crystal & space group & case & functional & mean linear thermal expansion coefficient from 300 to 1200 K by molecular dynamics with a universal interatomic potential [ppm/K] \\
\hline
Mn$_2$N$_{16}$ThU$_7$ & Amm2 & temperature: 1200 & PET-OMat, by classical dynamics & 12.1 \\
Ni2RhSi6 & Immm & temperature: 1200 & PET-MAD, by classical dynamics & 13.2 \\
InPt$_3$Sn$_5$ & Imm2 & temperature: 1200 & PET-MAD, by classical dynamics & 15.8 \\